Q: What does PET-OMat-S+D3(BJ) (machine-learned potential) give for Br2 Cl4 Rb2 Zr1 in I4/m?
A: The elastic tensor component C44 is 6.25 GPa, the Poisson's ratio (Hill) is 0.312, the v_L (polycrystal) is 2.494 km s⁻¹, the shear sound speed (polycrystalline) is 1.304 km s⁻¹ and the elastic Debye temperature θ_D is 138.3 K.

Q: What does SevenNet-l3i5+D3(BJ) (machine-learned potential) give for F5 V1 in P4/n (remark: without LO-TO splitting)?
A: The maximum zone-center phonon frequency (no LO-TO splitting) is 769 cm^-1.

Q: What does DFT (PBEsol) give for Al2SiO in I-42d?
A: The heat of formation is -0.90 eV/atom.

Task: estimate the hybrid DFT (HSE06) result for Na4 S1 Se3 Sn2 Te2 in P1.
Answer: theoretical minimum direct band gap 2.487 eV

Q: What does optPBE-vdW give for Ge1 Sc2 in P-3m1 (remark: without LO-TO splitting)?
A: The maximum zone-center phonon frequency (no LO-TO splitting) is 220 cm^-1.

Task: estimate the hybrid DFT (HSE06) result for Nb1 Pt2 Ta1 Zn8 in C2/m.
Answer: heat of formation -0.14 eV/atom

Task: estimate the DFT (PBEsol) result for Ca3Al2O6 in I4/mmm (at 6 GPa).
Answer: theoretical minimum direct band gap 2.710 eV

Task: estimate the AM05 result for As1 Cu1 Na2 in Cmcm (uniaxial strain ε = +1% along [001]).
Answer: theoretical energy gap 0.56 eV

Q: What does TASK give for Al2 S1 Se1 Te1 in Cc?
A: The harmonic mean of the directional hole effective masses is 0.734 m_e.

Q: What does MACE-MPA-0 (machine-learned potential) give for Al6 Y1 Zr2 in P6/mmm?
A: The frequency of the lowest Γ-point optical mode (negative values denote imaginary frequencies) is 116.7 cm^-1.

Q: What does hybrid DFT (HSE06) give for P1 Pd1 Sr1 in I41md?
A: The V/N is 21.6 Å³/atom.

Q: What does hybrid DFT (HSE06) give for TaV2N3 in P4/mmm?
A: The elastic tensor component C33 is 668.4 GPa, the elastic tensor component C44 is 56.93 GPa, the Poisson's ratio (Hill) is 0.351, the v_L (polycrystal) is 7.235 km s⁻¹, the shear sound speed (polycrystalline) is 3.470 km s⁻¹ and the elastic Debye temperature θ_D is 525.4 K.

Task: estimate the DFT (r2SCAN) result for Co2 Ni1 Si2 in P3m1.
Answer: bulk resistivity at room temperature 16.6 micro-ohm cm

Q: What does DFT (r2SCAN) give for La3Sb2Te in P-3m1?
A: The bulk resistivity at room temperature is 25.8 micro-ohm cm.

Q: What does DFT (PBEsol) give for As2 Ba1 Hf1 in P63/mmc (remark: without LO-TO splitting)?
A: The maximum zone-center phonon frequency (no LO-TO splitting) is 199 cm^-1.

Q: What does MACE-MPA-0 (machine-learned potential) give for TaRuNiCu in Pmmm?
A: The frequency of the lowest Γ-point optical mode (negative values denote imaginary frequencies) is 109.0 cm^-1.

Task: estimate the DFT (r2SCAN) result for I5 Rb2 S1 Ta1 in I4mm (at the lattice parameters of Rb2TaSBr5) (remark: without LO-TO splitting).
Answer: maximum zone-center phonon frequency (no LO-TO splitting) 483 cm^-1

Q: What does DFT (PBEsol) give for Al2 Ba1 Cu1 in R-3m?
A: The compression modulus is 48 GPa.

Task: estimate the revTPSS result for C1 Ga1 W2 in P63/mmc (at a pressure of 4.5 GPa).
Answer: density of electronic states g(E) within roughly 0.2 eV on either side of the Fermi level 0.545 states/eV per atom

Q: What does HSEsol give for Al2 N1 P1 in P3m1 (biaxially strained by +0.8% in the (11-20) plane)?
A: The theoretical energy gap is 0.17 eV.

Q: What does hybrid DFT (HSE06) give for Mo1 Pt1 Te4 in P-3m1?
A: The theoretical energy gap is 0.00 eV.

Q: What does TPSS give for Sc1 Si1 in Pnma?
A: The V/N is 17.9 Å³/atom.

Q: What does hybrid DFT (HSE06) give for Ba1 O7 Si2 Zr1 in C2 (at the lattice parameters of SrZrSi2O7)?
A: The theoretical minimum direct band gap is 6.577 eV.

Task: estimate the PBEsol+D3(BJ) result for CaCu2Au3 in P6/mmm.
Answer: density of electronic states g(E) within roughly 0.2 eV on either side of the Fermi level 0.404 states/eV per atom